Computed values

BaCaZn2Ge2 (P-3m1); DFT (LDA); density of states within about 0.2 eV of the Fermi level: 0.220 states/eV per atom